DFT results

compound, case, functional, remark, log10 of the zero-point-corrected forward rate per second (at 125 °C), log10 of the zero-point-corrected forward rate per second (at 400 °C)
Si dangling bond with two Si and one O back bonds near the Si(001)/HfSiO4 interface, "0.7 Å into the Si from interface 1, the upper (001) face of Si against HfSiO4, total charge 0, reaction: Si• + H2 → Si-H + H", HSE06 + transition-state theory with a kT/h prefactor, "one path at one site in one model; the released atom ends up bonded, not free; this method missed its lab check", 5.8, 8.9
dangling bond of O3≡Ge• type near the Ge(001)/GeO2 interface, "3.7 Å into the amorphous GeO2 from interface 2, total charge 0, reaction: Ge-H + H′2 → Ge-H′ + HH′", r2SCAN+rVV10 + transition-state theory with a kT/h prefactor, one path at one site in one model; not checked against measurements, -27.0, -10.5